DFT results

Q: What does HSE give for the S-Sc pair (S_O–Sc_Hf) in baddeleyite-type HfO2 (charge 0, spin 1/2, on the O site with 3 Hf at a mean 2.08 Å, about C1 symmetry, nucleus: O with 3 Hf at 2.08 to 2.15 Å, 2.99 Å from the atom with the most spin) (remark: this charge is never the stable one)?
A: The isotropic hyperfine interaction with the oxygen-17 nucleus is -7.41 MHz, the anisotropic part b of the ¹⁷O hyperfine interaction (A∥ = a_iso + 2b) is -4.20 MHz, the CQ(¹⁷O) is 1.85 MHz, the η is 0.54, the integrated spin magnetization in the atom's Voronoi volume is 0.028 electrons and the spin-up minus spin-down s occupation in the atom's PAW sphere is 0.001 electrons.

Task: estimate the PBEsol on HSE06 geometries result for the Ga-Cu pair (Ga_Si–Cu_i) in alpha-quartz SiO2 (charge -1, spin 1/2, about C1 symmetry, nucleus: O with 2 Si at 1.61 to 1.69 Å, 2.77 Å from the atom with the most spin) (remark: this charge is never the stable one).
Answer: isotropic hyperfine interaction with the oxygen-17 nucleus -75.1 MHz, anisotropic part b of the ¹⁷O hyperfine interaction (A∥ = a_iso + 2b) -16.0 MHz, CQ(¹⁷O) -4.49 MHz and integrated spin magnetization in the atom's Voronoi volume 0.108 electrons

Task: estimate the HSE result for Se on O's site in α-Al2O3 in R-3c (charge +1, spin 1/2, about C2 symmetry, nucleus: O with 4 Al at 1.87 to 2.01 Å, 2.68 Å from the atom with the most spin, mean of 2 alike) (remark: this charge is never the stable one).
Answer: isotropic hyperfine interaction with the oxygen-17 nucleus -11.4 MHz, anisotropic part b of the ¹⁷O hyperfine interaction (A∥ = a_iso + 2b) -7.41 MHz, CQ(¹⁷O) 2.80 MHz, η 0.20, integrated spin magnetization in the atom's Voronoi volume 0.043 electrons and spin-up minus spin-down s occupation in the atom's PAW sphere 0.002 electrons

Q: What does r2SCAN on HSE06 geometries give for the F-N pair (F_O–N_O) in rutile GeO2 in P42/mnm, No. 136 (charge +1, spin 1/2, about C2v symmetry, nucleus: O with 3 Ge at 1.89 to 1.90 Å, 2.65 Å from the atom with the most spin, mean of 4 alike) (remark: in a test radical the isotropic part was over 25% off the all-electron value)?
A: The isotropic hyperfine interaction with the oxygen-17 nucleus is -7.21 MHz and the anisotropic part b of the ¹⁷O hyperfine interaction (A∥ = a_iso + 2b) is -4.51 MHz.

Q: What does DD-PBE0 on HSE06 geometries give for the Al-Al pair (Al_Zr–Al_Zr) in ordered Hf0.5Zr0.5O2 in Pc, No. 7 (polar orthorhombic phase, Hf and Zr in alternate (001) planes, charge -1, spin 1/2, about C1 symmetry, nucleus: O with 1 Al at 1.86 Å, 1 Hf at 2.14 Å and 1 Zr at 2.29 Å, 2.85 Å from the atom with the most spin) (remark: this charge is never the stable one)?
A: The isotropic hyperfine interaction with the oxygen-17 nucleus is -6.00 MHz, the anisotropic part b of the ¹⁷O hyperfine interaction (A∥ = a_iso + 2b) is -6.07 MHz, the CQ(¹⁷O) is 2.51 MHz and the integrated spin magnetization in the atom's Voronoi volume is 0.034 electrons.

Task: estimate the r2SCAN on HSE06 geometries result for Ti on Mg's site next to interstitial H in MgO in Fm-3m (charge 0, spin 1/2, about Cs symmetry, nucleus: O with 1 H at 2.01 Å, 5 Mg at 2.01 to 2.26 Å and 1 Ti at 2.15 Å, 2.15 Å from the atom with the most spin, mean of 2 alike) (remark: in a test radical the isotropic part was over 25% off the all-electron value).
Answer: isotropic hyperfine interaction with the oxygen-17 nucleus 2.44 MHz and anisotropic part b of the ¹⁷O hyperfine interaction (A∥ = a_iso + 2b) -3.06 MHz

Q: What does PBEsol on HSE06 geometries give for a vacancy of O next to a vacancy of Y in cubic Y2O3 in Ia-3 (charge 0, spin 1/2, on the Y site with 6 O at a mean 2.28 Å, about C1 symmetry, nucleus: O with 3 Y at 2.12 to 2.22 Å, 3.28 Å from the atom with the most spin) (remark: this charge is never the stable one)?
A: The isotropic hyperfine interaction with the oxygen-17 nucleus is -3.51 MHz, the anisotropic part b of the ¹⁷O hyperfine interaction (A∥ = a_iso + 2b) is -10.0 MHz and the integrated spin magnetization in the atom's Voronoi volume is 0.069 electrons.

Q: What does DD-PBE0 on HSE06 geometries give for Si on Hf's site next to a vacancy of Hf in HfSiO4 in I41/amd (charge 0, spin 1, about C1 symmetry, nucleus: O with 1 Si at 1.70 Å and 1 Hf at 2.38 Å, 3.08 Å from the atom with the most spin)?
A: The isotropic hyperfine interaction with the oxygen-17 nucleus is -21.1 MHz, the anisotropic part b of the ¹⁷O hyperfine interaction (A∥ = a_iso + 2b) is -65.9 MHz, the CQ(¹⁷O) is -15.1 MHz and the integrated spin magnetization in the atom's Voronoi volume is 0.895 electrons.